Calculated properties

1. dimerized Si(100) slab (2×1 reconstruction, one terminal H per dimer atom), band of the bend of SiH bonded to three Si (8 modes per cell) at the reacting site after the step Si-H* + MoCl5 → Si-MoCl4* + HCl, 1.2 nm² per periodic cell: r²SCAN+rVV10 (remark: the product may have lower forms) harmonic wavenumber (intensity-weighted mean) 627 cm-1, harmonic wavenumber with D in place of H 463 cm-1
2. SiO₂(101) (α-cristobalite, 4.9 single silanols/nm²), band of the Si-I stretch of I bonded to Si (mixed with the skeletal bend at SiH2 bonded to I and O; one mode per cell) at the reacting site after the step O-H* + SiH2I2 → O-SiH2I* + HI, 1.6 nm² per periodic cell: GGA-PBEsol (remark: such values missed their lab check in r2SCAN+rVV10; the product may have lower forms; less sure, as it couples to atoms that were held) harmonic wavenumber 348 cm-1
3. β-Si₃N₄(0001) with 6.0 NH₂/nm² and 6.0 NH/nm², band of the symmetric N-C stretch of CH3 bonded to N (mixed with the rock of CH3 bonded to N; one mode per cell) at the reacting site after the step N-H* + SiMe2(NMe2)2 → N-SiMe2(NMe2)* + HNMe2, 1.5 nm² per periodic cell: rev-vdW-DF2 (remark: such values missed their lab check in r2SCAN+rVV10; the product may have lower forms) harmonic wavenumber 963 cm-1
4. AlN (aluminium nitride), Si_{Al}-Ge_{Al} pair, charge 0, Cs symmetry, local vibrational mode: the only one, mainly a stretch of N-Si: HSE06 at r²SCAN's lattice harmonic wavenumber 975 cm-1
5. monoclinic HfO2 (P21/c), Ta on Hf's site next to interstitial H, charge 0, C1 symmetry, local vibrational mode: the 2nd highest of 3: PBEsol at r²SCAN's lattice harmonic wavenumber 1230 cm-1
6. H-covered Ge(111) surface, band of the symmetric As-H stretch of AsH2 bonded to Ge (one mode per cell) at the reacting site after the step AsH3(g) + H* → AsH2* + H2(g) (at a surface Ge atom), 1.2 nm² per periodic cell: GGA-PBEsol (remark: the product may have lower forms) harmonic wavenumber 2083 cm-1
7. 4H-carborundum, N_{C}-C_{Si} pair, 4H polytype, charge +1, Cs symmetry, local vibrational mode: the 3rd highest of 3, mostly of atoms other than the defect's C and N, in a phonon gap: r²SCAN (remark: its lab check passed, but had no case like this) harmonic wavenumber 646 cm-1
8. clean GaN(0001)-2×2 with Ga adatoms, band of the Ga-O stretch of OH bonded to Ga (one mode per cell) at the reacting site after the step H2O(g) → OH* + H* (at an adatom and the nearest rest atom (bare Ga and bare Ga)), 1.0 nm² per periodic cell: r²SCAN+rVV10 (remark: the product may have lower forms) harmonic wavenumber 635 cm-1, harmonic wavenumber with D in place of H 648 cm-1